Within rev-vdW-DF2, Ge₂Ga₂Te₅ [P3̄m1] (+2.4% biaxial strain in the (0001) plane, other dimensions held) (remark: doubtful) is found to have a density of states within about 0.2 eV of the Fermi level of 0.379 states/eV per atom and an energy relative to the unstrained cell of 9.274 meV/atom.
MoW [Cmmm] was studied in r2SCAN, where its density of states within about 0.2 eV of the Fermi level equals 0.477 states/eV per atom and its mean Fermi velocity equals 8.068 10⁵ m/s.
Within PBE, HfSi₃C₂Ge₂ [P3m1] (on the lattice of PbSi3C2Ge2) is found to have a density of states within about 0.2 eV of the Fermi level of 0.353 states/eV per atom.
potassium indium bromide (KInBr₂) [P3̄m1] was studied in PET-MAD-S 1.6 (machine-learned potential), where its shear modulus (Hill average) equals 7.41 GPa, its Young's modulus (Hill average) equals 19.45 GPa, its elastic constant C11 equals 22.95 GPa, its elastic constant C12 equals 13.28 GPa, its elastic constant C13 equals 13.26 GPa and its elastic constant C33 equals 30.57 GPa.
TlAlPAs [P3m1] (on the lattice of InAlPAs) was studied in PBE+D3, where its elastic constant C44 equals 22.62 GPa, its Poisson's ratio (Hill average) equals 0.318, its longitudinal speed of sound in a polycrystal equals 4.305 km/s, its transverse speed of sound in a polycrystal equals 2.225 km/s and its elastic Debye temperature equals 255.2 K.
KNaGeF6 [F-43m] (-1% biaxial strain in the (001) plane) was studied in PBEsol, where its energy relative to the unstrained cell equals 1.215 meV/atom and its mean in-plane stress, positive in tension equals -0.890 GPa.
Within HSE06, MoV3O8 [C2/m] (-0.75% biaxial strain in the (001) plane) is found to have a largest spin moment on one atom of 1.352 μB.
Within MACE-MPA-0+D3(BJ) (machine-learned potential), ordered W₀.₂₅Mo₀.₇₅Se₀.₇₅S₀.₇₅Te₀.₅ [Pm] (+4.5% biaxial strain in the (001) plane) is found to have an energy relative to the unstrained cell of 47.16 meV/atom and a mean in-plane stress, positive in tension of 7.662 GPa.
ordered Ta₀.₅Nb₀.₅As₀.₅P₀.₅ [Imm2] (+2.4% biaxial strain in the (001) plane) was studied in WC (remark: doubtful), where its mean Fermi velocity equals 3.172 10⁵ m/s.
Experimentally, unstrained In0.5Ga0.5Sb (alloy, F-43m) has a band gap of 0.34 eV. Within HSE06, ordered In₀.₅Ga₀.₅Sb [P3m1] (-2% uniaxial strain along [11-20]) (remark: doubtful: the step to a band edge, which was taken from another method's bands, may not hold here) is found to have a theoretical band gap of 0.00 eV.
cuprite red copper oxide (+2.4% biaxial strain in the (110) plane) was studied in LDA, where its energy relative to the unstrained cell equals 0.982 meV/atom and its mean in-plane stress, positive in tension equals 0.621 GPa.
Experimentally, NdOI (PbFCl type, P4/nmm) at ambient pressure has a = 4.056, c = 9.183 Å. NdOI [P4/nmm] (at 2 GPa) was studied in PBE+D3(BJ), where its lattice constant a equals 4.023 Å, its lattice constant c equals 8.466 Å, its density equals 6.959 g/cm³, its mean distance to the nearest neighbour equals 2.660 Å, its shortest distance from O to its first shell of neighbours equals 2.313 Å and its longest distance from O to its first shell of neighbours equals 2.313 Å.
TiMo2NiSi4 [Pm] (-3% uniaxial strain along [100], other dimensions held) was studied in rev-vdW-DF2, where its density of states within about 0.2 eV of the Fermi level equals 0.485 states/eV per atom.
Within PBEsol, intermetallic Fe₃Co₂Ni [P4/mmm] (+3.6% shear strain between [100] and [001]) is found to have a density of states within about 0.2 eV of the Fermi level of 1.051 states/eV per atom, a spin polarisation near the Fermi level of -74.33 %, a largest spin moment on one atom of 2.703 μB, an energy relative to the unstrained cell of 5.775 meV/atom and a shear stress of 4.689 GPa.
Within WC, RhPtCu6 [P-6m2] (+2% biaxial strain in the (10-10) plane) is found to have a density of states within about 0.2 eV of the Fermi level of 0.586 states/eV per atom.
Within PW91, potassium sodium nickel fluoride (KNaNiF₄) [I4mm] is found to have a magnetic moment of 0.29 μB per atom.
nickel monoaluminide [P6₃/mmc] was studied in MS2, where its density of states within about 0.2 eV of the Fermi level equals 0.327 states/eV per atom.
platinum palladium nickel germanide (Pt₂PdNiGe₄) [Pm] was studied in PBEsol, where its density of states within about 0.2 eV of the Fermi level equals 0.313 states/eV per atom.
LiPtIn2 [Fm-3m] was studied in PBEsol, where its lattice constant a equals 6.506 Å, its density equals 10.41 g/cm³ and its mean distance to the nearest neighbour equals 2.817 Å.
Within PBEsol, Si3GeSn2 [Imm2] (+2% uniaxial strain along [010]) is found to have an energy relative to the unstrained cell of 3.169 meV/atom and a uniaxial stress, positive in tension of 2.074 GPa.
ordered PbZr₀.₅Ti₀.₅O₃ [Imm2] was studied in PBEsol+U, where its volume equals 13.4 Å³ per atom.
Within MACE-MPA-0 (machine-learned potential), Ga₅AlP₄As₂ [Cm] is found to have a shear modulus (Hill average) of 42.11 GPa, a Young's modulus (Hill average) of 107.6 GPa, a Poisson's ratio (Hill average) of 0.278, a Vickers hardness (empirical estimate) of 6.358 GPa, a longitudinal speed of sound in a polycrystal of 5.749 km/s and a transverse speed of sound in a polycrystal of 3.189 km/s.
Within rSCAN, intermetallic Ru₅CuAl₆ [Cmmm] (-3.6% uniaxial strain along [001]) is found to have a density of states within about 0.4 eV of the Fermi level of 0.462 states/eV per atom.
GeSi9 [Imm2] (+2.25% shear strain between [100] and [001]) was studied in GFN1-xTB (tight binding), where its energy relative to the unstrained cell equals 2.021 meV/atom and its shear stress equals 1.271 GPa.
As measured, ZnGeN2 (Pna21) has a band gap of 3.4 eV (vapor-liquid-solid grown, photoluminescence). Within HSE06@PBE, beta-NaFeO2-type zinc germanium dinitride (-2% biaxial strain in the (001) plane) is found to have a theoretical band gap of 3.10 eV.
Experiment gives SrSnO3 (Pnma) a band gap of 4.0 eV (approximate value). Within LDA, cubic strontium tin oxide [Pm3̄m] is found to have a theoretical band gap of 0.90 eV.
Within PBE, indium scandium aluminum oxide (In₂ScAlO₆) [Cm] (-2% uniaxial strain along [100]) is found to have an electron effective mass of 0.30 electron masses.
A nanosheet of tungsten molybdenum rhenium selenide (WMo₂ReSe₈) was studied in PBE, where its density of states within about 0.2 eV of the Fermi level equals 0.402 states/eV per atom.
Within PBEsol, manganese monoselenide [I4̄m2] is found to have a magnetic moment of 0.00 μB per atom.
Within r²SCAN0, La2ZnSnO6 [R-3] is found to have a theoretical smallest direct gap of 6.018 eV.
LiSiNO [Pca2₁] (-2.4% uniaxial strain along [010]) was studied in PBE, where its longest distance from N to its first shell of neighbours equals 1.775 Å and its mean transverse strain equals 0.392 %.
Within PET-OMat-S (machine-learned potential), intermetallic MoSn₂ [P6₂22] is found to have a volume of 20.0 Å³ per atom.